First-principles data

HfZr2In3C6 (space group Pm) was studied in PET-OMAD-S (machine-learned potential), where its B0 equals 173 GPa. TaW (space group Pm-3m) was studied in PET-MAD-S 1.6 (machine-learned potential), where its B0 equals 187 GPa. Within MACE-MPA-0 (machine-learned potential), Si8Ge3C3Sn2 (space group P3m1) (remark: doubtful: it relaxed to a cell whose proportions differ from the given one's by over 8%) is found to have a B0 of 69 GPa. Mn3Co3Sn2 (space group Amm2) was studied in MACE-MPA-0 (machine-learned potential), where its B0 equals 103 GPa. Measurements on AlSb (F-43m) find a bulk modulus of 59.3 GPa (single crystal, 300 K). Within r2SCAN, AlSb is found to have a B0 of 56 GPa. Cd4SeS2Te (space group Pm) was studied in PBE, where its B0 equals 46 GPa. In the lab, GaP (F-43m) shows a bulk modulus of 88 GPa (zincblende). GaP was studied in LDA, where its B0 equals 90 GPa. LiAgTa2O6 (space group R32) was studied in MACE-MPA-0 (machine-learned potential), where its B0 equals 158 GPa. In experiments on S (Fddd), the bulk modulus is 7.61 GPa (298 K). Within PBE+D3(BJ), S (space group P3221) is found to have a B0 of 16 GPa. Ti3MoSi2C6 (space group C2) was studied in PET-OMAD-S (machine-learned potential), where its B0 equals 187 GPa. CsKPdCl4 (space group Imma) was studied in PET-OMAD-S (machine-learned potential), where its B0 equals 12 GPa. Within MACE-MPA-0 (machine-learned potential), Ge3Si3N8 (space group C2) is found to have a B0 of 210 GPa. IrCuAl2 (space group P4/mmm) was studied in PBEsol, where its B0 equals 181 GPa. Be2CdZnTe3Se (space group Cm) was studied in PBEsol, where its B0 equals 55 GPa. Within PBE, Sn2GeSeTe2 (space group P3m1) is found to have a B0 of 32 GPa. As measured, Cd0.5Mn0.5Te (alloy, zincblende, F-43m) has a bulk modulus of 40 GPa (ultrasonic). CdMnTe2 (space group Pmn21) was studied in PET-OMat-S (machine-learned potential) (remark: not the ground state), where its B0 equals 37 GPa. Within PET-OMat-S (machine-learned potential), YAl4N5 (space group C2/m) is found to have a B0 of 149 GPa. Within MACE-MPA-0 (machine-learned potential), TiSiN2O (space group Cm) is found to have a B0 of 97 GPa. Co5Pt4Pd (space group P4/mmm) was studied in MACE-MPA-0 (machine-learned potential), where its B0 equals 223 GPa. Y3LuO6 (space group Cm) was studied in MACE-MPA-0 (machine-learned potential), where its B0 equals 148 GPa. CuAg3Br4 (space group P-43m) was studied in GFN1-xTB (tight binding), where its B0 equals 41 GPa. Within PET-MAD-S 1.6+D3(BJ) (machine-learned potential), In5P3As2 (space group R3m) is found to have a B0 of 63 GPa. MgCd4SSe4 (space group Imm2) was studied in PET-OMAD-S (machine-learned potential), where its B0 equals 51 GPa. Within PET-OMat-S (machine-learned potential), Th3Co3SnPb2 (space group Amm2) is found to have a B0 of 101 GPa.